Within r2SCAN+rVV10, UHCl6 (P-1) is found to have an electron band mass of 19.00 m₀.
Within r2SCAN+rVV10, the 121Sb Mössbauer spectrum of LaSbOTe2 (P4/nmm) is found to have an antimony isomer shift referenced to InSb of -4.91 mm/s, a quadrupole coupling eQV_zz at the Sb site of 2.45 mm/s, a main component Vzz of the EFG tensor at Sb of -5.60 ×10²¹ V/m² and an EFG asymmetry (Sb) of 0.00.
Within r2SCAN, intermetallic Ba2Sr2Au (P4/mmm) is found to have an ε′(633 nm) of -7.5 and a dielectric loss factor ε″ at 633 nm wavelength of 9.5.
intermetallic Ta4NbRh5 (P4/mmm) was studied in r2SCAN, where its interband ε2 at 3 eV equals 19 and its interband ε2 at 5 eV equals 13.
Within r2SCAN, intermetallic VFe2Rh5 (Pbam) is found to have an average volume per atom of 13.6 Å3/atom.
Within r2SCAN+rVV10, Ba4GeI3 (P2/c) is found to have a shortest Ba–Ge bond length of 3.17 Å and a shortest Ba–I bond length of 3.48 Å.
Within r2SCAN, Na4CuAgAs2 (C2/m) is found to have an average volume per atom of 21.7 Å3/atom.
KNaCeBr6 (potassium sodium cerium bromide) (P4_2nm) was studied in r2SCAN+rVV10, where its mean Bader atomic volume of potassium equals 21.3 Å3, its mean Bader atomic volume of sodium equals 9.9 Å3, its mean Bader atomic volume of cerium equals 18.8 Å3 and its mean Bader atomic volume of bromine equals 44.1 Å3.